compound; symmetry; system; method; remark; result
an extra Mo atom in porous organosilicate glass (SiCOH) with two methyl groups to three Si; -; charge 0, mean over cells' lowest sites; PBEsol on r2SCAN geometries; "not checked against measurements; the glass is a bond-switching model"; "solution energy relative to bulk Mo 5.71 eV; E_sol vs. isolated Mo atom -1.41 eV"
gas-phase electron-impact dissociative ionization e + AsH(OH) → AsH⁺ + OH + 2e; -; -; r2SCAN-D4//ωB97X-D3(BJ); not checked against measurements; 0 K thermochemical limit for the reaction 13.02 eV
dissociation of adsorbed CCO into adsorbed C2 and O on Mo(111); -; -; harmonic transition-state theory on rev-vdW-DF2; this method missed its lab check on barriers; "log10 k_f(200 °C) in s⁻¹ 6.5; log10 k_f(300 °C) in s⁻¹ 7.6; log10 k_f(400 °C) in s⁻¹ 8.5; common logarithm of the rate constant of the back reaction in s⁻¹ per site, at 300 °C and unit coverages -2.5"
baddeleyite-type hafnium oxide; -; vacancy-H pair (Va_O–H_i), charge +1, on the O site with 3 Hf at 2.04 to 2.14 Å, atom: Hf with 6 O at 2.03 to 2.18 Å and 1 H at 2.17 Å, 2.1 Å from the defect; DFT (r2SCAN); the H fills the vacancy; "QTAIM atomic charge of Hf in the ground state 2.61 e; defect-induced change in the Bader charge on hafnium -0.04 e"
aluminum nitride; -; Ru substitutional on Al, μ_tot(q = +1) = 0 μB, μ_tot(q = 0) = 1 μB; hybrid DFT (HSE06); such values missed their lab check; "0 K emission peak width (FWHM) for capture of a CBM electron by the +1 charge state 0.54 eV; emission linewidth at 0 K for hole capture by the 0 charge state 0.54 eV"
first transition state for H2SO4-assisted hydrolysis of the Si–N bond in the silicon nitride cluster model SiF3-N(SiH3)2 in aqueous solution; -; "3 further explicit waters, etchant at 1 mol/L, its parts already together, associative path; at this point: Si-O forms and H transfer"; ωB97M-V/SMD//B3LYP-D4; -; "Wiberg bond order between the central Si and the leaving N 0.81; IAO atomic charge at the Si centre 2.01 e; IAO charge on the leaving N -1.35 e; Wiberg bond order of the Si–O bond being formed 0.19"
alpha-quartz SiO2; P3221; Ir on Si's site, net spin 1 μB at charge -2 and 2 μB at charge -3, in a metastable form at charge -2; hybrid DFT (HSE06); "the spin is unsure; a lower electronic state was found; an unsure charge correction; such values missed their lab check"; emission linewidth at 0 K for hole capture by the -3 charge state 0.58 eV
Al6Ru; Cmcm; crystal structure from r2SCAN, cell edges b, a, c in order of increasing length; LAK; -; "areal ballistic conductance for transport normal to the (001) plane 0.312 ×10¹⁵ S/m²; areal ballistic conductance for transport normal to the (100) plane 0.155 ×10¹⁵ S/m²; areal ballistic conductance for transport normal to the (010) plane 0.373 ×10¹⁵ S/m²; areal ballistic conductance for transport normal to the (110) plane 0.302 ×10¹⁵ S/m²; areal ballistic conductance for transport normal to the (101) plane 0.246 ×10¹⁵ S/m²; areal ballistic conductance for transport normal to the (011) plane 0.365 ×10¹⁵ S/m²"
bilayer of MoSSe (S-Mo-Se from the bottom) sliding from AbA BcB to AbA CaC stacking; -; stacking written from the bottom layer up, anion sites capitalized; rev-vdW-DF2; not checked against measurements; "lattice constant (fixed at the monolayer value) 3.228 Å; change in the vacuum-to-vacuum electric potential difference, top minus bottom 122.2 mV; magnitude of ΔP_2D/2 on switching (out-of-plane dipole per unit area) 0.541 pC/m"
H-terminated Ge(111) (one H per surface Ge atom); -; etch step (*Ge)3GeH + CF2(g) → (*Ge)2GeH-CF2-*Ge (CF2 inserting into the Ge-Ge back bond), simulation box with 1.25 nm² in-plane area; transition-state theory on RPBE//r2SCAN+rVV10; r2SCAN+rVV10 missed its lab check on barriers; "log10 of the rate of passage through the TS in s⁻¹ per free site from the gas-phase reactant at 1 Torr and 25 °C -16.1; log10 of the rate of passage through the TS in s⁻¹ per free site from the gas-phase reactant at 1 Torr and 250 °C -8.7; log10 of the rate of passage through the TS in s⁻¹ per free site from the gas-phase reactant at 1 Torr and 600 °C -4.5"
amorphous 1:1:2 indium-gallium-zinc oxide; -; "In atom (bonded to 4 O and 1 H; to 4 O without the defect; 2.15 Å from the defect) at interstitial H (charge -1; as H on metal; nearest metals Zn at 1.7 Å, Zn at 1.9 Å, In at 2.2 Å, Zn at 2.7 Å and Ga at 3.5 Å)"; DFT (r2SCAN); "not checked against measurements; a learned potential made the glass; usually not the lowest form at this charge; without the cell's charged background, about 0.2 eV higher per unit of positive charge; with the core hole its sign may differ"; "initial-state chemical shift of the In 1s binding energy from its mean in the defect-free film 0.39 eV; initial-state chemical shift of the In 1s XPS binding energy from the same atom's defect-free value -0.28 eV"
hydroxyl-terminated β-Ga2O3(010), 5.8 terminal OH and 5.8 bridging OH per nm²; -; "reaction O-H* + Si2Cl6 → O-Si(SiCl3)Cl2* + HCl (first ligand exchange; SiCl3 = trichlorosilyl), slab model with a 1.37 nm² lateral cell"; transition-state theory on HSE06-D3(BJ)//r2SCAN+rVV10; "r2SCAN+rVV10 missed its lab check on barriers; a lower path may exist"; "log10(k/s⁻¹) from the adsorbed state at 100 °C 11.3; log10(k/s⁻¹) from the adsorbed state at 200 °C 11.6; log10(k/s⁻¹) from the adsorbed state at 300 °C 11.7; log10(k/s⁻¹) from the adsorbed state at 400 °C 11.9"
amorphous In-Zn oxide (In:Zn = 1:3); -; "In atom (bonded to 6 O; to 5 O without the defect; 2.72 Å from the defect) at an O vacancy (charge +2; the missing O was bonded to 2 In and 1 Zn; nearest metals In at 2.3 Å, Zn at 2.3 Å, In at 2.7 Å, Zn at 2.8 Å and Zn at 2.9 Å)"; HSE06 on r2SCAN geometries; "such values missed their lab check, which had only other elements; a learned potential made the glass; the sign means little, as η is near 1"; C_Q(¹¹⁵In) 275 MHz
wurtzite AlN with Zn on 8.33% of the cation sites and Sn on 8.33% of the cation sites; -; stress-free, one quasi-random Al40Zn4Sn4N48 cell, single domain; DFT (r2SCAN); not checked against measurements; "elastic stiffness coefficient c11 (Voigt notation) 371 GPa; elastic stiffness coefficient c12 (Voigt notation) 133 GPa; elastic stiffness coefficient c13 (Voigt notation) 104 GPa; elastic stiffness coefficient c33 (Voigt notation) 353 GPa; elastic stiffness coefficient c44 (Voigt notation) 108 GPa"
Al3Os2; I4/mmm; jump of one host Os atom into a neighboring Os vacancy, jump vector (0, -1, 0) in fractional coordinates, jump length 3.11 Å; DFT-PBEsol; not checked against measurements; saddle-point energy relative to the initial state 3.43 eV
amorphous indium-zinc oxide (1:5 In:Zn); -; "H atom (neighbours Zn at 1.71 Å (which has 3 O), Zn at 1.84 Å (3 O), In at 2.15 Å (4 O); nearest O at 2.75 and 2.79 Å) at an O vacancy holding one H (charge +1; as H on metal; the missing O was bonded to 1 In and 3 Zn; nearest metals Zn at 1.9 Å, Zn at 2.0 Å, In at 2.4 Å, Zn at 2.8 Å and Zn at 3.1 Å)"; HSE06 on r2SCAN geometries; "such values missed their lab check, which had only other elements; a learned potential made the glass"; "²H QCC (C_Q) 0.046 MHz; asymmetry parameter η of the electric field gradient tensor 0.62"